PBEsol on HSE06 geometries gives an O vacancy with added F (charge 0; spin moment 1 μB; 1.0 Å into the amorphous SiO2 from the interface at the Si face (0001) of 4H-SiC; nearest its centre are F at 0.1 Å, Si at 1.7 Å and Si at 2.2 Å) in a stack of SiO2 on the polar faces of 4H-SiC (remark: atoms' shifts narrowly missed their lab check; one small model of the interface) a change in initial-state Si 2p binding energy caused by the defect at one atom 1.7 Å from its centre of 0.64 eV, a change in initial-state Si 2p binding energy caused by the defect at one atom 2.2 Å from its centre of -0.09 eV, a defect-induced ΔE<sub>B</sub>(O 1s) (initial state, averaged over 2 atoms 2.6 Å from the defect center) of 0.45 eV, a change in initial-state O 1s binding energy caused by the defect at one atom 2.7 Å from its centre of 0.42 eV, a change in initial-state C 1s binding energy caused by the defect at one atom 2.8 Å from its centre of 0.20 eV and a change in initial-state C 1s binding energy caused by the defect at one atom 2.9 Å from its centre of 0.17 eV.
PBEsol on HSE06 geometries predicts that an O vacancy with added H (charge -1; 0.3 Å into the amorphous SiO2 from the interface; nearest its centre are H at 0.0 Å, Si at 1.6 Å and Hf at 2.1 Å) in a stack of (100)-oriented orthorhombic Hf<sub>0.5</sub>Zr<sub>0.5</sub>O<sub>2</sub> on amorphous SiO<sub>2</sub> (remark: atoms' shifts narrowly missed their lab check; one small model of the interface; the alloy is an ordered stand-in; atoms move off their sites) has a change in initial-state Si 2p binding energy caused by the defect at one atom 1.6 Å from its centre of -1.39 eV, a change in initial-state Hf 4f binding energy caused by the defect at one atom 2.1 Å from its centre of -0.38 eV, a defect-induced ΔE<sub>B</sub>(O 1s) (initial state, one atom 2.4 Å from the defect center, lower of 2 distinct values there) of -0.87 eV, a change in O 1s binding energy on introducing the defect (initial-state model, single atom, higher in value of 2 kinds of site 2.4 Å from the defect centre) of -0.22 eV, a change in initial-state O 1s binding energy caused by the defect at one atom 2.5 Å from its centre of -0.40 eV and a change in initial-state O 1s binding energy caused by the defect at one atom 2.6 Å from its centre of -0.25 eV.